Computed values

Sr3Nb3Mo4S14F3 in No. 1, compare: mixture; DFT (LDA); calculated band gap in LDA 1.31 eV
ZnMn4N5 in No. 87, compare: mixture; DFT (LDA); calculated band gap in LDA 0.00 eV